Calculated properties

Q: What does LDA give for the Li-Mg-Ga compound LiMg₂Ga (Fm-3m)?
A: The N(E) within ~0.4 eV of EF is 0.271 states/eV per atom.

Task: estimate the PBEsol result for a neutral H interstitial in tetragonal WSi2 (I4/mmm) (27-atom cell).
Answer: N(E) within ~0.4 eV of EF 0.148 states/eV per atom

When Cu (phase not stated) is measured, the work function is 4.59 eV (one particular crystal face).
Task: estimate the MS2 result for a (0001)-oriented hcp Cu surface (P6₃/mmc) (slab thickness = 4.1 Å) (remark: doubtful).
Answer: WF 4.92 eV

Task: estimate the r2SCAN result for the Mo-Ir compound Mo₃Ir (P4₂/mmc) (with -1.2% equibiaxial strain applied parallel to (001)).
Answer: N(E) within ~0.4 eV of EF 1.019 states/eV per atom